First-principles data

At the HSE06 hybrid DFT level, BaLaRhTiO6 (space group #11) shows a computed lowest direct bandgap of 2.94 eV and a computed band-gap energy (incl. SOC) of 2.90 eV.
At the r2SCAN meta-GGA level, Zr10ON10 (space group #160) shows a density of 6.98 g/cc, an energy relative to competing phases of 61 meV atom⁻¹, a cohesive energy of the solid of 7.12 eV per atom and a total density of states (TDOS) at E_F of 0.20 per eV per atom.
At the r2SCAN meta-GGA level, the (01-12) surface of BaGdO2 (space group #166) shows a work function of 2.67 eV.
According to HSE06+D3, Hg3(BF4)2S2 (space group #82) has a magnetic moment of 0.00 μ_B/atom.
At the the study of adsorption in HSE06+D4 (starting from r2SCAN's structures) level, the (001) surface of BaAl2ThO6 (space group #2) shows a F adsorption energy (HSE06+D4) of 2.26 eV.
At the r2SCAN meta-GGA level, LaBe12Si (space group #226) shows a density of 3.11 g/cc, an energy relative to competing phases of 80 meV atom⁻¹, a cohesive energy of the solid of 3.94 eV per atom and a total density of states (TDOS) at E_F of 0.12 per eV per atom.
According to r2SCAN+rVV10, Na2Se2 (space group P63/mmc) has a magnetic moment of 0.00 μ_B/atom.
At the HSE06 hybrid DFT level, Ca7PbCu8O16 (space group #123) shows an E_f of -1.68 eV per atom.
According to r2SCAN meta-GGA, the (0001) surface of BaNb2WO6 (space group #189) has an ionisation energy of 1.84 eV.
According to r2SCAN+rVV10, La2In5Te2 (space group #139) has a magnetic moment of 0.00 μ_B/atom.
According to the study of doping limits (r2SCAN, against HSE06's band edges), K2Sn2O3 (space group I213) has a Fermi-level limit for hole doping, measured upward from the top of the valence band of -1.11 eV and an n-type doping limit below the CBM of 0.14 eV.
According to r2SCAN meta-GGA, SmMgSi (space group #62) has an E_f of -0.59 eV per atom.
According to DFT (PBEsol), TiWRe2 (space group #225) has a computed energy gap of 0.00 eV.
According to r2SCAN meta-GGA, GdBeScO4 (space group #62) has a density of 5.92 g/cc and a cohesive energy of the solid of 6.76 eV per atom.
At the HSE06 hybrid DFT level, Zn31SnTe32 (space group #215) shows a computed band-gap energy (incl. SOC) of 1.20 eV.
According to r2SCAN meta-GGA, the (110) surface of full-Heusler Fe2TaAl (non-spin-polarized) has a work function of 4.64 eV.
At the r2SCAN meta-GGA level, a neutral O vacancy in Pb2Os2O7 (space group Fd-3m) (O-rich) shows an E_f of -1.82 eV.
At the r2SCANh level, NaY11Zr3TcO24 (space group #1) shows a density of 5.03 g/cc and an energy relative to competing phases of 101 meV atom⁻¹.
At the SCAN level, Mg2BePCl3 (space group #164) shows a cell volume per atom of 19.7 Å³/atom.
According to r2SCAN+rVV10, Zr5Se8 (space group #8) has a bulk modulus K of 50 GPa.
At the r2SCAN meta-GGA level, Ag5CuV2O8 (space group #1) (gap: HSE06, wavelength: 589, thickness: 500) shows a computed E_P at the smallest direct gap of 0.02 eV.
At the r2SCAN meta-GGA level, Y3Zr2PbSn2 (space group #63) shows a modulus of rigidity of 52 GPa and an E of 128 GPa.
According to r2SCAN+U, Mg3Mn2O6 (space group C2/m) has a maximum on-site magnetic moment of 3.29 μB, a magnetization of 0.00 T and an energy gain of the FM state over the most stable alternative spin configuration of -26 meV per magnetic atom.
According to r2SCAN meta-GGA, Mn3B (space group #63) has an E_f of -0.22 eV per atom.
According to r2SCAN+rVV10, BaAs2 (space group #14) has a bulk modulus K of 37 GPa.
According to r2SCAN meta-GGA, the (11-20) surface of Sc3Fe5Co (space group #164) has a surface energy γ of 2.21 J/m2.
At the r2SCAN+rVV10 level, Cs2Sb3As3Te (space group P-1) shows a modulus of rigidity of 4 GPa and an E of 10 GPa.
At the r2SCAN meta-GGA level, TiMoAl2Si2 (space group #5) shows an E_f of -0.41 eV per atom.
According to r2SCAN+rVV10, Li2NiTeO6 (space group #34) has a cell volume per atom of 9.5 Å³/atom.
According to r2SCAN+rVV10, In32GeBi30Te (space group #25) has a bulk modulus K of 35 GPa.
According to r2SCAN meta-GGA, PdGe2 (space group Fm-3m) has a cell volume per atom of 18.1 Å³/atom.
According to r2SCAN meta-GGA, ScTa3O9 (space group #26) has an E_f of -3.24 eV per atom.